Task: estimate the r²SCAN+D3(BJ) result for a sheet of MoSeTe.
Answer: E<sub>vac</sub> − E<sub>VBM</sub> 5.2 eV

Q: What does HSE12s give for a two-dimensional crystal of Zr<sub>3</sub>TiS<sub>8</sub> (space group R-3m) (number of layers: 3)?
A: The E<sub>vac</sub> − E<sub>VBM</sub> is 7.0 eV.

Task: estimate the MS-PBEl result for the (0 0 1) facet of Pb<sub>3</sub>S<sub>2</sub>Br<sub>2</sub> (space group C2/m) (7.6 Å thick).
Answer: E<sub>vac</sub> − E<sub>VBM</sub> 5.6 eV

Q: What does HSE06 give for the (0 1 0) facet of beta-NaGaO<sub>2</sub> (3.6 Å thick)?
A: The E<sub>vac</sub> − E<sub>VBM</sub> is 6.4 eV.

Q: What does HSE06 give for the (010) surface of InGa3N3As (space group Cm) (3.5 Å film)?
A: The E<sub>vac</sub> − E<sub>VBM</sub> is 6.0 eV.

Q: What does PBEsol give for the (11-20) facet of PbAl<sub>2</sub>ZrO<sub>6</sub> (space group P-3m1) (5.2 Å thick)?
A: The E<sub>vac</sub> − E<sub>VBM</sub> is 4.6 eV.

Task: estimate the WC result for the (1 0 0) facet of CdZn<sub>4</sub>Te<sub>5</sub> (space group I-4) (4.9 Å thick).
Answer: E<sub>vac</sub> − E<sub>VBM</sub> 5.2 eV

Task: estimate the PBEsol result for the (010) surface of VMoO5 (space group Cm) (7.4 Å film).
Answer: E<sub>vac</sub> − E<sub>VBM</sub> 5.3 eV

Q: What does HSE03 give for the (010) surface of Sn2Se3 (space group Pnma) (8.0 Å film) (remark: doubtful: the cells may differ in a second way, such as a distortion that only some of them made, so their differences needn't come from the stated change)?
A: The E<sub>vac</sub> − E<sub>VBM</sub> is 6.0 eV.

Task: estimate the PBEsol result for the (1 0 0) facet of Li<sub>3</sub>ClI<sub>2</sub> (space group Imm2) (8.6 Å thick).
Answer: E<sub>vac</sub> − E<sub>VBM</sub> 6.6 eV

Q: What does HSE06 give for the (1 0 0) facet of Cs<sub>2</sub>UO<sub>4</sub> (space group I4/mmm) (8.7 Å thick)?
A: The E<sub>vac</sub> − E<sub>VBM</sub> is 4.3 eV.

Q: What does PBEsol give for the (001) surface of SrCo4Ge6 (space group I-42m) (8.5 Å film)?
A: The E<sub>vac</sub> − E<sub>VBM</sub> is 4.4 eV.

Q: What does r²SCAN+rVV10 give for the (11-20) facet of Na<sub>2</sub>LiCoH<sub>6</sub> (space group P-3m1) (7.5 Å thick)?
A: The E<sub>vac</sub> − E<sub>VBM</sub> is 4.6 eV.

Q: What does PBEsol give for the point defect S<sub>O</sub> (3-fold site) in a sheet of MnTeMoO<sub>6</sub> (1 out of 24) (remark: not the ground state; doubtful)?
A: The E<sub>vac</sub> − E<sub>VBM</sub> is 5.6 eV.

Q: What does r2SCAN give for the (0 0 1) facet of MgY<sub>2</sub>F<sub>8</sub> (space group C2/m) (12.9 Å thick)?
A: The E<sub>vac</sub> − E<sub>VBM</sub> is 8.2 eV.

Task: estimate the SG4 result for the (100) surface of MgHg4STe4 (space group I-4m2) (9.1 Å film).
Answer: E<sub>vac</sub> − E<sub>VBM</sub> 5.0 eV